Computed values

Ba4Ce3O10 (I4/mmm, tetragonal)
functional: r2SCAN
average Bader volume per Ba atom: 25.8 Å³
average Bader volume per Ce atom: 15.0 Å³
average Bader volume per O atom: 16.0 Å³

K3IrF6 (P21/c)
functional: r2SCAN
binding energy per atom relative to free atoms (SOC included): 3.95 eV/atom

Fe3MoPt4 (Pmma, orthorhombic)
functional: r2SCAN
absolute local spin moment on Mo including SOC: 0.68 μB
absolute local spin moment on Pt including SOC: 0.23 μB
total spin magnetic moment with spin-orbit coupling: 9.48 μB per formula unit

Zr8CuAl2 (P4/mmm)
functional: r2SCAN
real part of the dielectric function at 633 nm: -2.2
imaginary part of the dielectric function at 633 nm: 24

Sr3Zn4 (Immm)
functional: r2SCAN
real part of the dielectric function at 633 nm: -11
imaginary part of the dielectric function at 633 nm: 8.1

I2LuO2Sc (C2/m, monoclinic)
functional: r2SCAN+rVV10
per-atom electron population of the occupied O(2p) states: 4.9
centroid of the occupied O 2p PDOS (E_VBM = 0): -4.19 eV
per-atom electron population of the occupied I(5p) states: 5.3
centroid of the occupied I 5p PDOS (E_VBM = 0): -1.88 eV

Cr2Si2Tb (I4/mmm, tetragonal)
functional: r2SCAN
per-atom electron population of the occupied Tb(5d) states: 2.3
DOS-weighted average of E − EF over occupied Tb 5d states: -2.43 eV
per-atom electron population of the occupied Cr(3d) states: 5.0
DOS-weighted average of E − EF over occupied Cr 3d states: -1.97 eV
per-atom electron population of the occupied Si(3p) states: 3.1
DOS-weighted average of E − EF over occupied Si 3p states: -3.00 eV

FeMn3O14Sr6 (Amm2, orthorhombic)
functional: r2SCAN+U
D(EF): 0.051 per eV per atom

Ca2MgSr (P4mm, tetragonal)
functional: r2SCAN
remark: metallic, and in good metals electrons carry most of the heat
Pugh ratio (K/G): 1.84
speed of sound (longitudinal): 4.07 km/s
transverse speed of sound: 2.29 km/s
mean acoustic wave velocity: 2.55 km/s
θ_Debye: 221 K
minimum lattice thermal conductivity κ_min: 0.41 W m⁻¹ K⁻¹

Ca2RhZn (P21/m, monoclinic)
functional: r2SCAN
compression modulus: 44 GPa

AgB2PO6 (C2/c)
functional: HSE06
calculated minimum direct energy gap: 3.90 eV
calculated band gap with SOC: 3.78 eV

BaCu2Sr2 (P4/mbm, tetragonal)
functional: r2SCAN
bare conduction-electron plasma energy Ep: 2.14 eV
minimum Drude plasma frequency over polarization directions: 1.93 eV
lowest plasmon energy: 7.51 eV
−Re(ε)/Im(ε) at a wavelength of 633 nm: 0.48
solar-weighted absorptance of an optically thick sample: 40 %
T_vis of a 10 nm film: 40 %

PuRu2Yb (R-3m, rhombohedral)
functional: r2SCAN
interband imaginary permittivity ε″ at 3 eV: 19
interband imaginary permittivity ε″ at 5 eV: 10

Ca4PdGe (C2/c)
functional: r2SCAN
Ca-3d N(EF) per eV per Ca atom: 0.35
Pd-4d N(EF) per eV per Pd atom: 0.095
Ge-4s N(EF) per eV per Ge atom: 0.017
Ge-4p N(EF) per eV per Ge atom: 0.34

CoO6OsSr2 (P-1, triclinic)
functional: r2SCAN+U
absolute local spin moment on Co including SOC: 2.61 μB
absolute local spin moment on Os including SOC: 0.79 μB

Fe3Sb (Fm-3m)
functional: r2SCAN
average Bader volume per Fe atom: 11.9 Å³
average Bader volume per Sb atom: 18.5 Å³

Ba8RhPt2Au (P2/m)
functional: r2SCAN
D(EF): 0.35 per eV per atom

AlAsBa2Bi (P21/m, monoclinic)
functional: r2SCAN+rVV10
absorption cross section per unit volume of a small sphere in water from 400 to 700 nm: 12 μm²/μm³
absorption cross section per unit volume of a small sphere in water from 700 to 1350 nm: 8.7 μm²/μm³

Ac(CN2)Cl (P21/m)
functional: r2SCAN
formation energy from the elements: -1.5 eV/atom

AuCuLa2 (P21/m, monoclinic)
functional: r2SCAN
calculated band gap Eg: 0.0 eV

ordered VI0.5Br2.5 (P1, triclinic)
functional: r2SCAN+U+rVV10
splitting between the top valence band and the next same-spin band: 0.01 eV

Ac2AgP2O (C2/m)
functional: r2SCAN
per-atom electron population of the occupied Ac(6d) states: 1.6
centroid of the occupied Ac 6d PDOS (E_VBM = 0): -3.34 eV
per-atom electron population of the occupied Ac(5f) states: 0.5
centroid of the occupied Ac 5f PDOS (E_VBM = 0): -3.09 eV
per-atom electron population of the occupied Ag(4d) states: 9.7
centroid of the occupied Ag 4d PDOS (E_VBM = 0): -5.19 eV

Pt8RhV2 (C2/m, monoclinic)
functional: r2SCAN
formation energy from the elements: -0.4 eV/atom

Bi2Cs2InNa (Ibam, orthorhombic)
functional: r2SCAN+rVV10
mh* along a: 0.32 m_0
hole mass parallel to the c-axis: 0.98 m_0
mh* along b: 3.4 m_0